Calculated properties

- thermal ALD of Cu on Cu(111) from Cu(dmap)2, then Al(CH3)3, doses: 10 Pa for 2 s then 100 Pa for 10 s, with 5 s purges, dmap: 1-dimethylamino-2-propoxide: a mean-field microkinetic model on rev-vdW-DF2 (worse than guessing on published processes) (remark: this model missed its lab check; deposition by the precursor itself is probably false at low temperatures; the precursor already loosens a ligand as it lands; the model has no sink for the precursor's carbon, so any that stays limits growth; unlimited, CVD-like growth from an endless supply of gas) net Cu GPC at 100 °C 1000 atoms/nm², net Cu GPC at 200 °C 14000 atoms/nm²